First-principles data

## ordered Hf₀.₅Zr₀.₅O₂ (P4/mmm, no. 123)
DFT (LDA) results
average volume per atom: 11 A^3/atom

## Nb2WTiO8 (Pm), +1.6% biaxial strain in the (001) plane
MACE-MPA-0 (machine-learned potential) results
average volume per atom: 12 A^3/atom